| compound | symmetry | method | result | experimental value |
|---|---|---|---|---|
| Ti2Mn3Ge | P63/mmc | r2SCAN | crystal density 6.51 g/cm³; E$_{compound}$ − E$_{competing}$ phases 59 meV per atom; E$_{coh}$ per atom 4.11 eV per atom; D(E$_{F}$) 0.58 per eV per atom | - |
| Ag$_{2}$NiO$_{2}$ | C2/m | r2SCAN | crystal density 8.15 g/cm³; E$_{compound}$ − E$_{competing}$ phases 8 meV per atom; E$_{coh}$ per atom 3.85 eV per atom; D(E$_{F}$) 0.28 per eV per atom | - |
| ordered Hf$_{0.5}$Zr$_{2.5}$N$_{2}$ | C2/m | r2SCAN | crystal density 7.93 g/cm³; E$_{compound}$ − E$_{competing}$ phases 52 meV per atom; E$_{coh}$ per atom 6.96 eV per atom; D(E$_{F}$) 0.48 per eV per atom | - |
| LaScPt2Ge2 | P-3m1 | r2SCAN | crystal density 9.97 g/cm³; E$_{compound}$ − E$_{competing}$ phases -20 meV per atom; D(E$_{F}$) 0.32 per eV per atom | - |
| BaCr$_{2}$O$_{6}$ | Cmcm | r2SCAN+U | crystal density 4.33 g/cm³; E$_{compound}$ − E$_{competing}$ phases 81 meV per atom | - |
| AlB2-type CaGa2 | P6/mmm | r2SCAN | crystal density 4.35 g/cm³; E$_{compound}$ − E$_{competing}$ phases 20 meV per atom; E$_{coh}$ per atom 3.17 eV per atom; D(E$_{F}$) 0.45 per eV per atom | - |
| RuPtBe₂ | Fm-3m, No. 225 | r2SCAN+rVV10 | crystal density 12.05 g/cm³; E$_{compound}$ − E$_{competing}$ phases 65 meV per atom; E$_{coh}$ per atom 5.66 eV per atom; D(E$_{F}$) 0.64 per eV per atom | - |
| Chevrel-phase Mo$_{3}$S$_{4}$ | - | PBEsol | crystal density 5.29 g/cm³; E$_{compound}$ − E$_{competing}$ phases 63 meV per atom; D(E$_{F}$) 0.50 per eV per atom | density 5.2 g/cm³ (X-ray density from lattice parameters) |
| Ba2NiWO6 | Fm-3m | r2SCAN | crystal density 7.74 g/cm³; E$_{compound}$ − E$_{competing}$ phases -30 meV per atom; E$_{coh}$ per atom 5.98 eV per atom | - |
| NaBa2O | Cmme | PBEsol | crystal density 3.08 g/cm³; E$_{compound}$ − E$_{competing}$ phases -36 meV per atom; D(E$_{F}$) 0.51 per eV per atom | - |
| CsCd$_{4}$As$_{3}$ | P4/mmm | r2SCAN | crystal density 5.97 g/cm³; E$_{compound}$ − E$_{competing}$ phases -14 meV per atom; E$_{coh}$ per atom 2.06 eV per atom | - |
| Tl$_{2}$InGaTe$_{4}$ | I$\bar{4}$2m | r2SCAN+rVV10 | crystal density 7.21 g/cm³; E$_{coh}$ per atom 3.01 eV per atom | - |
| Y$_{9}$In$_{3}$N$_{2}$ | P$\bar{3}$m1 | r2SCAN | crystal density 5.71 g/cm³; E$_{compound}$ − E$_{competing}$ phases 41 meV per atom; E$_{coh}$ per atom 4.75 eV per atom; D(E$_{F}$) 0.63 per eV per atom | - |
| Ni$_{3}$Se$_{8}$ | R$\bar{3}$ | r2SCAN | crystal density 6.30 g/cm³; E$_{compound}$ − E$_{competing}$ phases 31 meV per atom; E$_{coh}$ per atom 3.34 eV per atom; D(E$_{F}$) 0.38 per eV per atom | - |
| lithium hexafluorogermanate | P321 | r2SCAN+rVV10 | crystal density 3.68 g/cm³; E$_{compound}$ − E$_{competing}$ phases -73 meV per atom; E$_{coh}$ per atom 4.40 eV per atom | - |
| Pt$_{3}$AuB | P$\bar{6}$2m | r2SCAN | crystal density 18.35 g/cm³; E$_{compound}$ − E$_{competing}$ phases 53 meV per atom; E$_{coh}$ per atom 5.49 eV per atom; D(E$_{F}$) 0.39 per eV per atom | - |
| BaPr$_{2}$PdO$_{5}$ | P4/mbm | r2SCAN | crystal density 7.30 g/cm³; E$_{compound}$ − E$_{competing}$ phases -36 meV per atom | - |
| Mg$_{6}$N$_{3}$I$_{2}$Br | P$\bar{3}$m1 | r2SCAN | crystal density 4.30 g/cm³; E$_{compound}$ − E$_{competing}$ phases 213 meV per atom; E$_{coh}$ per atom 3.26 eV per atom | - |
| SrAu2SiSe4 | C2221 | r2SCAN+rVV10 | crystal density 6.80 g/cm³; E$_{compound}$ − E$_{competing}$ phases 37 meV per atom; E$_{coh}$ per atom 3.94 eV per atom | - |
| Ti8C4N3 | C2/m | r2SCAN | crystal density 5.01 g/cm³; E$_{compound}$ − E$_{competing}$ phases 30 meV per atom; E$_{coh}$ per atom 6.87 eV per atom; D(E$_{F}$) 0.29 per eV per atom | - |
| LiAg$_{2}$Ge | Fm$\bar{3}$m | r2SCAN | crystal density 7.61 g/cm³; E$_{compound}$ − E$_{competing}$ phases 48 meV per atom; D(E$_{F}$) 0.24 per eV per atom | - |
| Dy3Rh7Si4 | C2/m | r2SCAN | crystal density 9.76 g/cm³; E$_{compound}$ − E$_{competing}$ phases 31 meV per atom; D(E$_{F}$) 0.36 per eV per atom | - |
| V$_{3}$W$_{2}$O$_{12}$ | Pbcn | r2SCAN+U | crystal density 4.36 g/cm³; E$_{compound}$ − E$_{competing}$ phases 85 meV per atom; D(E$_{F}$) 0.15 per eV per atom | - |
| CsLuZnTe$_{3}$ | Cmcm | r2SCAN+rVV10 | crystal density 6.03 g/cm³; E$_{compound}$ − E$_{competing}$ phases -25 meV per atom; E$_{coh}$ per atom 3.68 eV per atom | - |
| Li4Nb3TeO12 | P1 | r2SCAN | crystal density 4.88 g/cm³; E$_{compound}$ − E$_{competing}$ phases 49 meV per atom; E$_{coh}$ per atom 5.52 eV per atom; D(E$_{F}$) 0.14 per eV per atom | - |
| potassium yttrium polyphosphate | C2/c | r2SCAN+rVV10 | crystal density 3.24 g/cm³; E$_{compound}$ − E$_{competing}$ phases -20 meV per atom; E$_{coh}$ per atom 5.69 eV per atom | - |
| Cs5Bi2Sb2 | C2/m | r2SCAN+rVV10 | crystal density 5.26 g/cm³; E$_{compound}$ − E$_{competing}$ phases 2 meV per atom; E$_{coh}$ per atom 2.20 eV per atom; D(E$_{F}$) 0.53 per eV per atom | - |
| HgP | Pa$\bar{3}$ | r2SCAN | crystal density 8.52 g/cm³; E$_{compound}$ − E$_{competing}$ phases 83 meV per atom; E$_{coh}$ per atom 1.85 eV per atom | - |
| BaMg$_{3}$Zn$_{2}$ | P6/mmm | r2SCAN | crystal density 3.77 g/cm³; E$_{compound}$ − E$_{competing}$ phases 13 meV per atom; E$_{coh}$ per atom 1.83 eV per atom; D(E$_{F}$) 0.48 per eV per atom | - |
| HfPdSi | Pnma | r2SCAN | crystal density 10.83 g/cm³; E$_{compound}$ − E$_{competing}$ phases -84 meV per atom; E$_{coh}$ per atom 6.05 eV per atom; D(E$_{F}$) 0.06 per eV per atom | - |
| HfNiBe$_{4}$ | P$\bar{6}$m2 | r2SCAN | crystal density 7.09 g/cm³; E$_{compound}$ − E$_{competing}$ phases 10 meV per atom; E$_{coh}$ per atom 4.71 eV per atom; D(E$_{F}$) 0.31 per eV per atom | - |
| ZnIn$_{2}$SnP$_{4}$ | I$\bar{4}$2m | r2SCAN+rVV10 | crystal density 4.67 g/cm³; E$_{compound}$ − E$_{competing}$ phases 7 meV per atom; E$_{coh}$ per atom 3.38 eV per atom | - |